DFT results

| compound | symmetry | case | method | remark | result |
|---|---|---|---|---|---|
| Co₇Zr₄Ge₆ | Im-3m | +1.2% biaxial strain in the (111) plane | PBE | - | cell volume per atom 14.6 Å³ per atom |
| InGaMgO4 | R3m | - | PBE | - | ρ 5.359 g cm⁻³; average nearest-neighbor distance 2.011 Å; unit cell dimension a 3.384 Å; c-axis length 25.58 Å; mean Mg-site bond distance (CN = 4) 2.004 Å |
| NbMoRu6 | P4/mmm | +2% biaxial strain in the (001) plane | rev-vdW-DF2 | - | density of electronic states g(E) within roughly 0.2 eV on either side of the Fermi level 1.077 states/eV per atom; strain energy Es 13.79 meV/atom; mean in-plane stress σ∥ (positive = tensile) 7.367 GPa |
| KNa2PS4 | I-42m | - | LDA | - | ΔHf -1.09 eV per atom |
| VHfO₄ | I-4m2 | - | PBE | - | ΔHf -2.89 eV per atom |
| AlGa₂N₃ | Imm2 | - | SevenNet-l3i5 (machine-learned potential) | - | shear modulus (VRH average) 97.32 GPa; E_VRH 246.8 GPa |
| NbLaC₂ | P4/mmm | - | PBEsol | - | frequency of the lowest Γ-point optical mode (negative values denote imaginary frequencies) -450.6 cm⁻¹ |
| Fe5Co4Ni | P4/mmm | +1% biaxial strain in the (001) plane, other dimensions held | PBEsol | - | average nearest-neighbor distance 2.437 Å; shortest Co nearest-neighbour distance 2.426 Å; distance from cobalt to the furthest atom in its first coordination sphere 2.847 Å |
| PtSn₂S₄Se₂ | - | sheet | PET-MAD-S 1.6 (machine-learned potential) | without LO-TO splitting | highest phonon wavenumber at q = 0 (without LO–TO splitting) 317 cm⁻¹ |
| Sn₂GeSi | P3m1 | at 4.5 GPa | PET-OMat-S (machine-learned potential) | - | cell volume per atom 26.8 Å³ per atom |
| Re3B | Cmcm | -2.25% biaxial strain in the (001) plane | r2SCAN | - | distance from rhenium to the furthest atom in its first coordination sphere 2.208 Å; out-of-plane strain normal to (001) 2.571 % |
| Al₃Cu₄Ag₃ | P3m1 | +3% biaxial strain in the (0001) plane | PBEsol | - | cell volume per atom 14.7 Å³ per atom |
| VTiO₄ | I-4m2 | -2.4% biaxial strain in the (110) plane | PBEsol | - | calculated Eg 0.00 eV |
| PdCo₃ | Pmmm | - | PBEsol | - | density of electronic states g(E) within roughly 0.2 eV on either side of the Fermi level 1.023 states/eV per atom; ⟨vF⟩ 2.951 10⁵ m/s; spin polarization near EF -72.18 %; largest atomic spin magnetic moment 1.758 Bohr magnetons |
| InGaAl2N4 | P3m1 | - | PBE | - | calculated Eg (direct) 1.097 eV |
| Sr₂CP₂Cl₂ | C2/m | -1% biaxial strain in the (001) plane | PBE0@PBE | - | calculated Eg 2.91 eV |